Calculated properties

underdense amorphous InGaZnO₄ of density 5.53 g/cm³, O atom (bonded to 1 In, 1 Ga and 1 Zn; to 1 In, 1 Ga and 2 Zn without the defect; 2.33 Å from the defect) at an O vacancy holding one H (charge +1; as H on metal; the missing O was bonded to 1 In, 2 Ga and 1 Zn; nearest metals Ga at 1.7 Å, In at 2.5 Å, Ga at 2.6 Å, Zn at 2.7 Å and Ga at 3.4 Å); HSE06 on r²SCAN geometries (remark: such values missed their lab check; a learned potential made the glass); electric quadrupole coupling constant C_Q of the O-17 nucleus: 6.44 MHz
hydroxylated α-cristobalite SiO₂(101) (single silanols, 4.9 OH/nm²), surface Si atom (bonded to 3 O, and to F of the adsorbate; 1.8 Å below the adsorbate-free surface's top heavy atom) beside reacted PF5 (split into F4HOP (with OH from the slab, with no bond to the surface) and F (on Si)), 0.61 nm⁻² coverage; r²SCAN ΔSCF on r²SCAN+rVV10 geometries (remark: its lab check passed, but had no case like this; other products may be lower); Si 2p3/2 binding energy (referenced to the vacuum level of the adsorbate-free surface, calibrated to one measured line): 109.07 eV; Si 2p3/2 core-level shift with respect to the substrate line: 0.43 eV; initial-state contribution to the Si 2p3/2 core-level shift relative to the substrate peak: 0.22 eV; Si 2p3/2 final-state shift vs. the substrate line: 0.21 eV